Simulation summary

## V2ZrTiN4 [Pmm2]
DFT-PBEsol results
heat of formation: -1.51 eV per atom

## cubic InSn [Pm-3m]
AM05 results
volume: 26.4 Å3/atom

## luzonite AlGa3As4
PBE+D3 results
electron effective mass m*: 0.03 m_e

## trigonal WMoS2Se2 [P3m1], +4.5% (0001) biaxial strain
GFN1-xTB (tight binding) results
volume: 19.5 Å3/atom

## trigonal HfSSe [P3m1], +0.5% (0001) biaxial strain
DFT (LDA) results
volume: 21.8 Å3/atom

## rutile NbO2
PW91 results
DOS within ~0.2 eV of E_F: 0.489 states/eV per atom

## rhombohedral Al2PSb [R3m]
DFT-HSE06 results
calculated direct band gap: 1.050 eV

## CaB2PtO6 [R-3], +1.5% biaxial strain in the (10-10) plane, other dimensions held
DFT-PBE results
strain energy: 3.610 meV atom⁻¹
mean in-plane stress σ_∥ (positive = tensile): 3.886 GPa